{"formula": "amorphous In-Zn-O with In:Zn = 2:1", "case": "O atom (bonded to 3 In and 1 Zn; 3.91 Å from the defect) at interstitial H (charge +1; as a hydroxyl; nearest metals Zn at 2.4 Å, Zn at 2.5 Å, In at 2.6 Å, Zn at 2.6 Å and Zn at 3.0 Å)", "xc": "HSE06 on r2SCAN geometries", "remark": "such values missed their lab check; a learned potential made the glass", "C_Q(¹⁷O) [MHz]": -2.53}
{"formula": "amorphous In-Ga-Zn-O (In:Ga:Zn = 5:1:6)", "case": "O atom (bonded to 2 In and 2 Zn; 3.28 Å from the defect) at an O vacancy (charge 0; the missing O was bonded to 2 In and 2 Zn; nearest metals In at 1.6 Å, In at 1.9 Å, Zn at 2.3 Å, Zn at 2.7 Å and Zn at 2.9 Å)", "xc": "HSE06 on r2SCAN geometries", "remark": "such values missed their lab check; a learned potential made the glass; the sign means little, as η is near 1", "C_Q(¹⁷O) [MHz]": -2.42}